Computed values

Calculations on the band of the antisymmetric deformation of CH3 bonded to Si (6 modes per cell) at the reacting site before the step O-SiMe3* + SiH(NMe2)3 → O-SiH(NMe2)2* + SiMe3(NMe2) (earlier: SiMe3(NMe2) binds at O-H and loses NMe2 as HNMe2) on α-cristobalite SiO2(101) surface with 4.9 single silanol groups per nm² (1.6 nm² cell) with PBEsol (remark: not checked against measurements) yield an IR intensity per cell from the dynamic dipole normal to the surface of 10 km/mol.
With HSE06 ΔSCF on r2SCAN geometries, we obtain for a hydroxyl's O at an O vacancy holding two H (charge +2) in amorphous In-Ga-Zn-O (In:Ga:Zn = 5:1:6) (remark: a learned potential made the glass; without the cell's charged background, about 0.2 eV higher per unit of positive charge; some sites include a lasting rearrangement of the glass) an average O 1s binding energy shift of 7 sites with respect to the O average in the defect-free film of 1.33 eV, a minimum ΔE_B(O 1s) over 7 sites, referenced to the mean for O in the defect-free film of 0.88 eV and a maximum ΔE_B(O 1s) over 7 sites, referenced to the mean for O in the defect-free film of 1.75 eV.
Calculations on the recoil ejection of Si2Br5 from the surface of initially bare Si(100), with buckled dimers (p(2×2)), then modified (added Br: 13.5 per nm²) (kick along the outward normal to the group Si2Br5 as a whole, which has 1 Si-Si bond to the surface and whose Si lies 3.48 Å below the highest atom, 1.18 nm² cell at 0 K, one trajectory after a recoil of 1.925 eV) with r2SCAN molecular dynamics (remark: may be off, as the trajectory didn't conserve energy well) yield an upward displacement of the Si2Br5 after 59.45 fs of 0.510 Å, an upward displacement of the Si2Br5 after 138.94 fs of 1.01 Å, an upward displacement of the Si2Br5 after 365.5 fs of 1.50 Å, an upward displacement of the Si2Br5 after 683.47 fs of 2.01 Å, an upward displacement of the Si2Br5 after 961.7 fs of 2.50 Å and an upward displacement of the Si2Br5 after 1231.97 fs of 3.00 Å.
With HISS, we obtain for an O-vacancy defect with NH added, near the a-SiO2/a-InGaZnO4 heterointerface (2.2 Å into the amorphous InGaZnO4 from interface 1) (remark: one site in one model; a lower structure may be missing; includes a wider rearrangement of the stack; not checked against measurements) an E_B vs. free NH radical, positive if bound, constant charge +2 of 2.32 eV.
Calculations on a complex of zinc on the aluminum site and a hydrogen interstitial defect in w-AlN (charge +1, spin 1/2, about Cs symmetry, nucleus: N with 3 Al at 1.86 to 1.90 Å and 1 Zn at 1.89 Å, 3.35 Å from the atom with the most spin, mean of 2 alike) with HSE06 yield a spin-up minus spin-down p occupation in the atom's PAW sphere of 0.080 electrons.
Calculations on the reaction RuCl2(CO)3* → RuCl(CO)3* + Cl* on Ru/Si-terminated CsCl-type RuSi(110) precovered with 4.1 I per nm² (0.97 nm² cell) with optB88-vdW//rev-vdW-DF2 (remark: the same calculation in rev-vdW-DF2 missed its lab check on clean surfaces' barriers) yield a reaction barrier measured from the adsorbed reactant of 0.81 eV.
Calculations on V_Ga near the interface of Si3N4 on the polar faces of Al0.25Ga0.75N (5.8 Å into the Al0.25Ga0.75N from interface 1, the metal face, (0001), of Al0.25Ga0.75N against Si3N4, at a site bonded to 4 N, Fermi level at the VBM of Al0.25Ga0.75N, against α-Ga) with HSE06 (remark: one site in one model; a hybrid's energy for a metal is a doubtful reference; not checked against measurements) yield an E_f (q = 0) of 7.77 eV, an E_f (q = -1) of 9.27 eV, an E_f (q = -2) of 11.31 eV and an E_f (q = -3) of 13.73 eV.
With RPBE on r2SCAN geometries, we obtain for iridium diffusing interstitially in Ti3SiC2 (space group P63/mmc, no. 194) (remark: not checked against measurements) a migration energy in the (001) plane of 0.52 eV, an upper bound on the 3D migration barrier of 9.05 eV and a dissolution energy of Ir at the rate-limiting saddle point (reference: bulk iridium) of 0.70 eV.